compound  system  functional  d(Si–Si) for the bond to the leaving group [angstrom]  imag. freq. (abs. value) [1/cm]
third transition state in the aqueous cleavage of the Si-Si bond of SiF3-SiH2CH3 (a cluster model of carbon-doped silicon) by HF2⁻  3 further explicit waters, etchant at 1 mol/L, associative path; at this point: Si-Si breaks and 2 H transfers  B3LYP-D4/C-PCM  3.023  387